First-principles data

crystal  symmetry  case  method  remark  result  expt.
Li2Zn3  P-3m1, trigonal  -  r2SCAN+SOC  -  density of states N(E) averaged over approximately E_F ± 0.2 eV 0.366 states/eV per atom  -
Ti2SSeTe2  P3m1, trigonal  -  r2SCAN+D3(BJ)  -  density of states N(E) averaged over approximately E_F ± 0.2 eV 0.600 states/eV per atom  -
Sc3Zn2Ga  P-3m1  -  BEEF-vdW  -  density of states N(E) averaged over approximately E_F ± 0.2 eV 0.833 states/eV per atom  -
ordered PtSe1.5Te0.5  P3m1, trigonal  -1% [1-100] uniaxial strain  HISS  -  density of states N(E) averaged over approximately E_F ± 0.2 eV 0.114 states/eV per atom  -
Au2SbCuIn2  P-4m2, tetragonal  -  r2SCAN+SOC  -  density of states N(E) averaged over approximately E_F ± 0.2 eV 0.313 states/eV per atom  -
tetragonal YC2  I4/mmm  -  WC+SOC  -  density of states N(E) averaged over approximately E_F ± 0.2 eV 0.262 states/eV per atom; mean Fermi velocity ⟨v_F⟩ 9.155 10⁵ m/s  -
NbPt2  Immm, orthorhombic  ε_biax = +0.8% in the (001) plane  rVV10  -  density of states N(E) averaged over approximately E_F ± 0.2 eV 0.628 states/eV per atom; mean Fermi velocity ⟨v_F⟩ 5.543 10⁵ m/s; strain energy 2.679 meV per atom; ⟨σ_∥⟩ (tension positive) 3.276 GPa  -
BaRuSb  P4/nmm, tetragonal  -  AM05  -  density of states N(E) averaged over approximately E_F ± 0.2 eV 0.764 states/eV per atom  -
Y3PdCd2  P4/mmm, tetragonal  -  mBEEF  -  density of states N(E) averaged over approximately E_F ± 0.2 eV 0.667 states/eV per atom  -
C54 TiSi2  Fddd  -  DFT-PBEsol  -  density of states N(E) averaged over approximately E_F ± 0.2 eV 0.366 states/eV per atom; free-carrier plasma energy averaged over all directions 5.127 eV; product of resistivity and electron mean free path, averaged over directions 12.21 10⁻¹⁶ Ω m²  plasma energy = 4.2 eV (optical)
L12 Ni3Ge  -  ε_biax = -4.5% in the (111) plane  MS-PBEl  doubtful: the average over energy may be far from the value at the Fermi level itself, and can even change the other way  density of states N(E) averaged over approximately E_F ± 0.2 eV 0.536 states/eV per atom  -
Ge2Si7C  R3m  -  hybrid DFT (HSE06)  -  density of states N(E) averaged over approximately E_F ± 0.2 eV 0.026 states/eV per atom  -